WMo$_4$ (I4/m) was studied in r²SCAN, where its Mo–Mo nearest-neighbor distance equals 2.73 Å and its minimum tungsten–molybdenum bond distance d$_{min}$ equals 2.73 Å.